With DFT-r2SCAN, we obtain for the cobalt nickel germanide CoNi₂Ge₂ [C2/c, no. 15] a mean atomic volume of 12.4 Å^3/atom. Calculations on GdTi₄Fe₅ intermetallic [P4/m, no. 83] with DFT-r2SCAN yield a mean atomic volume of 15.0 Å^3/atom.